orthorhombic Sr2HgAsSb [Cmc21, orthorhombic] / HSEsol / calculated VBM–CBM gap 0.38 eV
tetragonal Mg3Au2In [P4/mmm, tetragonal] / PBEsol / volume per atom 19.1 A^3/atom
orthorhombic Mg5In6Ga [Immm, orthorhombic], cadmium on the magnesium site (site 3 of 3), 6.67% Cd / r2SCAN / DOS near EF (about ±0.4 eV) 0.369 states/eV per atom
hexagonal HfNbN2 [P-6m2, hexagonal], phosphorus on the nitrogen site (next to 3 Hf and 3 Nb), 1 in 24 / HSE06 / DOS near EF (about ±0.4 eV) 0.221 states/eV per atom
triclinic BaAg10Zn2 [P-1, triclinic], neutral interstitial hydrogen, 26-atom cell, from the pure elements / rev-vdW-DF2 (remark: doubtful: it includes the strain energy of another functional's geometry) / formation energy E_f 0.25 eV
(001)-oriented orthorhombic ScGe2 surface [Cmcm, orthorhombic], 7.6 Å film / r2SCAN / DOS near EF (about ±0.2 eV) 0.498 states/eV per atom
tetragonal Ti6Ga2C [P4/mmm, tetragonal], tungsten on the titanium site (12-fold site), 1 in 24 / PBEsol+DMFT / largest screened d-shell local moment in the paramagnetic phase 0.324 μB / maximum equal-time d-shell moment 1.675 μB
tetragonal Co2HfSi2 [I4/mmm, tetragonal], indium on the hafnium site, 1 in 5 / r2SCAN / lattice parameter a 3.730 Å / length of lattice vector c 9.502 Å / average distance from the impurity site to the 16 nearest atoms 2.954 Å / volume change per atom 1.145 %
KNa2YCl6 [R-3] / PBEsol / compression modulus 19 GPa
tetragonal Mg2Sc2Cu [I4/mmm, tetragonal] / PET-OMAD-S (machine-learned potential) / elastic stiffness constant C44 47.84 GPa / Poisson's ratio (Voigt–Reuss–Hill average) 0.245 / vL (polycrystal) 5.465 km/s / polycrystalline shear wave velocity 3.175 km/s / ΘD (elastic) 384.6 K
monoclinic Ga4Al3P4As3 [Cm, monoclinic], neutral interstitial oxygen, 42-atom cell / HSE06 / maximum displacement of a host atom from its unrelaxed position 0.448 Å
(10-11)-oriented rhombohedral Nb6Mn7 surface [R-3m, rhombohedral], 8.2 Å film / PBEsol / total magnetic moment per atom 0.38 μ_B/atom